Computed values

NbCo2Si (Fm-3m) by SCAN → magnetic moment 0.73 μB per atom
HfV2N (P4/nmm) by GGA-PBEsol → density of states within about 0.2 eV of the Fermi level 0.809 states/eV per atom
Hf3TiC2S2 (P-3m1), -1.2% biaxial strain in the (0001) plane by r²SCAN → lattice constant a 3.297 Å, lattice constant c 23.79 Å, density 9.961 g/cm³, mean distance to the nearest neighbour 2.331 Å, shortest distance from Ti to its first shell of neighbours 2.186 Å, longest distance from Ti to its first shell of neighbours 2.186 Å
ordered TiS0.2Se1.8 (P3m1), cell parameters taken from Hf5SSe9 by LDA → computed band gap 0.00 eV
Ti8Si2C3N (Cm), under +1.5% shear between [001] and [010] by r²SCAN → density of states within about 0.4 eV of the Fermi level 0.441 states/eV per atom, energy relative to the unstrained cell 1.344 meV/atom, shear stress 2.299 GPa
IrPt2AgO6 (R3) by SevenNet-0 (machine-learned potential) → bulk modulus 124 GPa
AgAlS2 (P3m1), +4.5% shear strain between [1-100] and [0001] by PET-OMat-S (machine-learned potential) → energy relative to the unstrained cell 2.147 meV/atom, shear stress 0.873 GPa
KBiNb2O6 (I-42m) by GGA-PBEsol → computed band gap 0.00 eV
TiSn3Se8, two-dimensional (2D) nanosheet by v2-sregTM → density of states within about 0.2 eV of the Fermi level 0.113 states/eV per atom
TiSn3O8 (Immm), +2% biaxial strain in the (001) plane by HSE → computed smallest direct gap 3.438 eV, hole mass (harmonic mean over directions) 1.567 m_e, mean in-plane stress, positive in tension 10.46 GPa
RuFe2AlC (P4/mmm), ferromagnetic alignment by N12 → density of states within about 0.4 eV of the Fermi level 0.961 states/eV per atom, spin polarisation near the Fermi level -32.63 %, largest spin moment on one atom 0.583 μB
In2Al6As6BiSb (Cm), +4.5% shear strain between [100] and [010] by MACE-MPA-0+D3(BJ) (machine-learned potential) → energy relative to the unstrained cell 3.521 meV/atom, shear stress 0.972 GPa
NaAg2AlCl6 (R3), under biaxial strain of +2.4% in the (10-10) plane by GGA-PBEsol → hole mass (harmonic mean over directions) 3.416 m_e, energy relative to the unstrained cell 2.224 meV/atom, mean in-plane stress, positive in tension 0.896 GPa
MgIrSn2 (Cmcm) by r²SCAN → formation energy -0.36 eV per atom
FeIr7 (Fm-3m) by optB88-vdW (remark: not the ground state) → density of states within about 0.2 eV of the Fermi level 1.121 states/eV per atom, spin polarisation near the Fermi level 23.15 %, largest spin moment on one atom 2.558 μB
RuP4 (C222_1), cell parameters taken from FeP4 by HSE12 → computed smallest direct gap 2.196 eV, hole mass (harmonic mean over directions) 0.331 m_e; vs experiment: unstrained RuP4 (r, CdP4 type, P21/c): band gap = 0.38 eV (powder, 300 to 500 K, thermal gap, twice the resistivity activation energy, resistivity vs temperature)
Zn2GeVAs4 (I-42m), on the lattice of Zn2GeSiAs4 by mBEEF → density of states within about 0.2 eV of the Fermi level 0.159 states/eV per atom, spin polarisation near the Fermi level 57.50 %, largest spin moment on one atom 1.534 μB
C4H12Br4FeAs (F-43m), +1.5% shear strain between [001] and [110] by LDA → largest spin moment on one atom 3.771 μB
Rb2KAg3Bi2 (R-3m) by MACE-MPA-0 (machine-learned potential) (remark: without LO-TO splitting) → highest zone-center phonon 170 cm⁻¹
Nb3Se (Pm-3n) by PET-OMAD-S (machine-learned potential) → shear modulus (Hill average) 80.80 GPa, Young's modulus (Hill average) 207.4 GPa, elastic constant C11 279.8 GPa, elastic constant C12 99.87 GPa, elastic constant C44 75.20 GPa, Poisson's ratio (Hill average) 0.284
Lu6P2SbAs3 (Cm) by PET-OMat-S (machine-learned potential) → lowest optical phonon at the zone centre (negative if imaginary) 68.43 cm⁻¹
CoAl6 (R-3m), (0001)-layered antiferromagnetic order by GGA-PBEsol → density 3.508 g/cm³, mean distance to the nearest neighbour 2.648 Å
Mo2Ga2C (P6_3/mmc), +1.6% strain along [0001], no Poisson relaxation by GGA-PBEsol → density of states within about 0.2 eV of the Fermi level 0.398 states/eV per atom, energy relative to the unstrained cell 4.056 meV/atom, uniaxial stress, positive in tension 5.592 GPa
Cu2SiTe3 (Imm2), 2 GPa by GGA-PBEsol → elastic Debye temperature 239.1 K